Computed values

## hexafluoroacetylacetone (enol) adsorbed on hydroxylated monoclinic HfO2(001), with 7.6 bridging OH per nm², coverage 0.95 per nm², reacted: split into C5HO2F6 (on Hf) and H (on O), 1 O-H bond opened
RPBE-D3//r²SCAN+rVV10 results
remark: not checked against measurements; other products may be lower
adsorption energy of the reacted state relative to the gas-phase molecule (negative if exothermic): -1.13 eV

## Si$_3$Ge:C (P-4m2, [C] = 3.8×10²⁰ cm⁻³, 1.04% of Si sites), ordered alloy, neutral-dopant supercell, site adjacent to 4 Si atoms, cell held at the pristine r2SCAN lattice, -42m point symmetry at the site, spin-orbit coupling omitted
TASK on r²SCAN geometries results
remark: not checked against measurements; another form is close in energy, and other methods may prefer it
rms electron–impurity matrix element times supercell volume at momentum transfer 0.57 Å⁻¹, 0.21 eV from the band edge: 85 eV Å³

## HfZrO4 (space group Pc), Y on Hf's site next to interstitial H, polar orthorhombic phase, Hf and Zr in alternate (001) planes, charge -2
DFT-r2SCAN results
remark: such values missed their lab check, which had only other elements; the frozen core may make Hf's shifts 10 to 20% too large
ΔE$_B$(Hf 4f) w.r.t. perfect bulk (initial-state approx., 1 atom, 2.7 Å from defect center): -0.18 eV

## adsorbed PtI$_2$ on Pt(111)
detailed balance with unit sticking on RPBE//rev-vdW-DF2 results
remark: the same calculation in rev-vdW-DF2 missed its lab check on binding energies
log10 k$_{des}$ (s⁻¹) at 200 °C: -10.7
log10 k$_{des}$ (s⁻¹) at 300 °C: -5.9
log10 k$_{des}$ (s⁻¹) at 400 °C: -2.5

## GaAlAs2 (P-4m2) with Zn on 6.25% of the Al sites (6.8×10²⁰ cm⁻³), ordered alloy, periodic array of neutral dopants, at the undoped r2SCAN lattice, no spin-orbit coupling
TASK on r²SCAN geometries results
remark: not checked against measurements
depth of the Fermi level below the VBM (pristine host, same hole density, compensating jellium): 0.192 eV

## clean (100) surface of TiN, surface Ti atom (bonded to 5 N, and to Cl of the adsorbate; level with the adsorbate-free surface's top heavy atom; one of 5 alike) beside reacted WCl6 (split into Cl4W (on N and Ti) and 2 × Cl (on Ti)), areal coverage of 0.86 per square nanometer
RPBE ΔSCF on r²SCAN+rVV10 geometries results
remark: its lab check passed, but had no case like this; other products may be lower
ΔBE(Ti 2p3/2) vs. the substrate peak: 0.23 eV

## IrSi (space group Pnma), Au migration by the vacancy mechanism, on Si's site, paired with a vacancy of Si, axes b < a < c
PBEsol on r²SCAN geometries results
remark: the same calculation in r2SCAN missed its lab check
activation energy of diffusion at a fixed vacancy concentration: 0.59 eV

## Ti$_2$AlC (space group P6$_3$/mmc), $\mathrm{Ga_{C}}$
DFT-r2SCAN results
Ga Bader charge: -1.32 e
magnetic moment on the Ga atom: 0 μ_B
defect relaxation volume: 16.7 Å^3
closest Ga-Ti contact: 2.35 Å

## gaseous ZnCl(OAc), name: (acetato)chlorozinc
binary-encounter-Bethe (BEB) theory on Hartree-Fock orbitals with an ωB97M-V threshold results
remark: not checked against measurements
k$_{iz}$ (Maxwellian, T$_e$ = 2 eV): 1.4e-16 m³/s
k$_{iz}$ (Maxwellian, T$_e$ = 3 eV): 1.5e-15 m³/s

## amorphous InGaZnO4 with 6.9 OH per nm², C atom (in a molecule with no bond to the surface; bonded to O and Co; one of 2 alike) of intact adsorbed CoCp(CO)2, coverage 0.86 per nm²
r²SCAN+rVV10 results
remark: one small patch, and a learned potential made the glass; the surface is metastable, as it has a lower form
length of the C–O bond: 1.15 Å
length of the C–Co bond: 1.72 Å
height z (z = 0 at the top heavy atom of the adsorbate-free surface): 0.8 Å

## amorphous Ga-Zn oxide (Ga:Zn = 5:1), O atom (bonded to 3 Ga at 1.87 to 1.95 Å) (the higher in coupling of 2 such), defect-free, quenched sample 4
DFT-r2SCAN results
remark: such values missed their lab check; a learned potential made the glass
nuclear quadrupole coupling constant C_Q of ¹⁷O: 4.76 MHz
η$_Q$: 0.62

## baddeleyite (zirconia), $\mathrm{Si_{Zr}}$–$\mathrm{H_{i}}$ complex, charge 0, spin 1/2, about C1 symmetry, nucleus: Si with 3 O at 1.63 to 1.66 Å and 1 Zr at 2.87 Å, part of the defect and with the most spin
DFT-HSE06 results
remark: this charge is never the stable one
integrated spin magnetization in the atom's Voronoi volume: 0.391 electrons
PAW-sphere s spin population of the atom: 0.116 electrons
net p-electron spin within the atom's projector augmented-wave sphere: 0.159 electrons
integrated d spin density inside the atomic PAW sphere: 0.018 electrons

## gas-phase dissociative ionization e⁻ + NbF5(NHMe2) → NbF4(NHMe2)⁺ + F + 2 e⁻
r²SCAN-D4//ωB97X-D3(BJ) results
remark: not checked against measurements
0 K thermochemical threshold energy: 12.37 eV

## rhombohedral bismuth selenide (space group R$\bar{3}$m), $\mathrm{Li_{Bi}}$, atoms exchanged with reservoirs of the pure elements
r²SCAN+rVV10 with HSE06 band edges results
remark: not checked against measurements
formation energy with the Fermi level at midgap: -0.73 eV
most stable charge state with the Fermi level at midgap: -2 e

## (0001)-oriented β-Si$_3$N$_4$ with 6.0 NH$_2$ and 6.0 NH surface species per nm², band of the C-C stretch of CH3 bonded to C (the 3rd highest in wavenumber of 3 such; 2 modes per cell) at the reacting site after the step N-H* + Mo(NtBu)2(NMe2)2 → N-Mo(NtBu)2(NMe2)* + HNMe2, simulation cell of 1.5 nm²
DFT-PBEsol results
remark: the product may have lower forms
d$_{avg}$ of the bonds involved in the stretching mode: 1.532 Å

## zinc blende boron arsenide, $\mathrm{Bi_{B}}$
DD-RSH-CAM results
remark: spin-orbit coupling matters here, and is left out
(1+/2+) defect level above the top of the valence band: 0.64 eV
(1+/2+) defect level below the bottom of the conduction band: 1.16 eV
(0/1+) defect level above the top of the valence band: 1.10 eV
(0/1+) defect level below the bottom of the conduction band: 0.70 eV

## interstitial H in a non-crystalline In-Ga-Zn mixed oxide (In:Ga:Zn = 5:1:3 by moles of metal), sample #4, 168 atoms
r²SCAN + transition-state theory results
remark: a learned potential made the glass; the activation energy is too high, to judge by measurements
log10(D [cm²/s]) (q = +1, T = 100 °C): -17.3
log10(D [cm²/s]) (q = +1, T = 200 °C): -14.4
log10(D [cm²/s]) (q = +1, T = 300 °C): -12.4
log10(D [cm²/s]) (q = +1, T = 400 °C): -11.1

## non-crystalline In–Ga–Zn oxide with [In]:[Ga]:[Zn] = 1:1:2, O atom (bonded to 2 In and 2 Zn; 3.84 Å from the defect) at an O vacancy (charge 0; the missing O was bonded to 1 In, 1 Ga and 2 Zn; nearest metals Zn at 1.8 Å, In at 1.9 Å, Zn at 1.9 Å, Ga at 2.5 Å and Zn at 3.4 Å)
DFT-r2SCAN results
remark: not checked against measurements; a learned potential made the glass; with the core hole its sign may differ
initial-state O 1s core-level binding energy shift relative to the O average in the defect-free film: -0.45 eV
initial-state contribution to the O 1s binding energy shift, referenced to the same atom with no defect present: -0.17 eV

## low-cristobalite SiO$_2$ (101) facet terminated by single silanols at 4.9/nm², N atom (in a molecule with no bond to the surface; bonded to 2 H and C; accepting an H bond from O, donating an H bond to O) of intact adsorbed ethylenediamine, areal coverage of 0.61 per square nanometer
r²SCAN ΔSCF on r²SCAN+rVV10 geometries results
remark: its lab check passed, but had no case like this
BE(N 1s) relative to E$_{vac}$ of the surface prior to adsorption (single-line experimental calibration): 405.11 eV

## gas-phase formation of Rh(NH$_2$)$_2$F$_4$ and HF from Rh(NH$_2$)F$_5$ and NH$_3$ by protonolysis
transition-state theory with Eckart tunneling on r²SCAN-D4//ωB97X-D3(BJ) results
remark: the same calculation in ωB97M-V missed its lab check on rates; spin-contaminated; needs a change of spin, so may be far slower; another path, which needs no crossing of spins, may set the rate; overstated, as the saddle lies below the reactants
log₁₀ of the high-pressure limiting rate coefficient in cm³ molecule⁻¹ s⁻¹ for the quartet channel at 100 °C: -15.5
log₁₀ of the high-pressure limiting rate coefficient in cm³ molecule⁻¹ s⁻¹ for the quartet channel at 200 °C: -14.8
log₁₀ of the high-pressure limiting rate coefficient in cm³ molecule⁻¹ s⁻¹ for the quartet channel at 300 °C: -14.3
log₁₀ of the high-pressure limiting rate coefficient in cm³ molecule⁻¹ s⁻¹ for the quartet channel at 400 °C: -13.9

## single Nb adatom at a close-packed step of fcc Co(100)
transition-state theory on RPBE results
remark: the same calculation in r2SCAN+rVV10 missed its lab check on barriers; the adatom is metastable, as it's lower once it enters or rearranges the surface
terrace diffusion hop rate per path at 25 °C: 310 s⁻¹
terrace diffusion hop rate per path at 100 °C: 28000 s⁻¹
terrace diffusion hop rate per path at 250 °C: 4.8e+06 s⁻¹
terrace diffusion hop rate per path at 400 °C: 8.4e+07 s⁻¹

## θ-TaN(0001), with a full layer of NH in the places of the next N, Cl atom (in Cl3Ta; bonded to Ta; accepting an H bond from N; Cl-Ta 2.51 Å) of the adsorbed product of the step N-TaCl4* + H → N-TaCl3* + HCl (earlier: TaCl5 binds at N-H and loses Cl as HCl), areal coverage of 1.12 per square nanometer
r²SCAN ΔSCF on r²SCAN+rVV10 geometries results
remark: not checked against measurements; an idealized termination; the program warned about the relaxation's electronic state; the slab is probably too thin, so it may be 0.4 eV off; the product may have lower forms
ΔE$_B$(Cl 2p3/2) + Φ(adsorbate-free surface), relative to the average over 5 Cl bonded to Ta in gaseous TaCl$_5$: -5.62 eV
initial-state part of the Cl 2p3/2 shift (relative to Cl bonded to Ta in gaseous TaCl5, a mean over 5 such atoms, after adding the adsorbate-free surface's work function): -4.02 eV
final-state (screening) part of the Cl 2p3/2 shift (relative to Cl bonded to Ta in gaseous TaCl5, a mean over 5 such atoms, after adding the adsorbate-free surface's work function): -1.60 eV

## Mo growth on Mo(110) by thermal ALD, half-cycle A: Mo(C$_6$H$_6$)$_2$, half-cycle B: CH$_3$CH$_2$OH, doses: 10 Pa for 2 s then 100 Pa for 10 s, with 5 s purges
a mean-field microkinetic model on optB88-vdW//rev-vdW-DF2 (worse than guessing on published processes) results
remark: this model missed its lab check; the model has no sink for the precursor's carbon, so any that stays limits growth; no growth of Mo, with solid C favoured; that may be false, as this functional puts deposition too far uphill; the precursor alone deposits more if its residues can form a compound
net Mo gain per ALD cycle at a substrate temperature of 300 °C: 0.00 atoms/nm²

## reaction ZrCp2Cl2* + SiI3* → ZrCp2Cl* + SiClI3* on Si-terminated ZrSi2(021) (axes c < a < b)
RPBE//rev-vdW-DF2 results
remark: this method puts whole depositions too far uphill
reaction energy with each species adsorbed separately: 0.99 eV